At the DFT-r2SCAN level, the (121) surface of Mn2Ga3 in P4/m shows a r2SCAN molecular adsorption energy of H2O of -0.44 eV.
At the DFT-r2SCAN level, trigonal Nb6Si2O11 in P-3m1 shows a magnetization M of 0.00 μB per atom.
According to DFT-r2SCAN, monoclinic Lu5Y6AgO18 in Cm has a theoretical E_g of 0.95 eV.
According to DFT-r2SCAN, trigonal SrMg2P2(01-11) in P-3m1 has a surface formation energy of 0.62 J/m2.
At the DFT-r2SCAN level, rhombohedral NiHf8Si4Te8 in R-3m shows a magnetization M of 0.00 μB per atom.
At the DFT-HSE06 level, hexagonal Gd3LuMgSi3O13 in P63 (remark: the magnetic order is undecided) shows a maximum local magnetic moment of 6.85 Bohr magnetons, a μ_0M_s of 0.32 T and an E(lowest non-FM order) − E(FM) of 0.0 meV per magnetic atom.
According to DFT-r2SCAN, monoclinic Hf6Ag2Hg4N3 in C2/m has an E_form of -0.81 eV atom⁻¹.
According to DFT-r2SCAN, oxygen dissolved at low concentration in rhombohedral BaGeC in R-3m has a solution energy of O on the C site of -1.75 eV, a ΔH_sol(O on C site) at saturation of 2.83 eV and a volume change per O atom substituting for C of -10.4 Å³.
At the r2SCAN+rVV10 level, cubic BaSrPt in F-43m shows an E_form of -0.64 eV atom⁻¹.
According to r2SCAN+rVV10, tetragonal KMgAs in P4/nmm has an atomic volume of 26.3 A^3/atom.
According to derived from a search for surface states (r2SCAN+rVV10), tetragonal MgIn2Te4 in I-4 (remark: may differ on a face or cut of like energy) has a semilocal E_g(surface)/E_g(bulk) of 71 %.
At the r2SCAN+rVV10 level, orthorhombic Cs2NiTe3 in Cmcm shows a D_calc of 5.00 g/cm³, an energy relative to competing phases of 40 meV atom⁻¹ and an atomisation energy per atom of 3.09 eV atom⁻¹.
At the DFT-r2SCAN level, hexagonal MnPd3 in P63/mmc shows a magnetization M of 1.26 μB per atom.
According to DFT-r2SCAN, a neutral oxygen vacancy in orthorhombic LaVO3 has a net moment change per monovacancy (ΔM_vac) of 0.00 Bohr magnetons.
According to r2SCAN+rVV10, rhombohedral NaCu2Sn in R-3m has an atomic volume of 21.9 A^3/atom.
According to DFT-r2SCAN, triclinic Na15CuSi16O16N16 in P1 has an E_form of -1.87 eV atom⁻¹.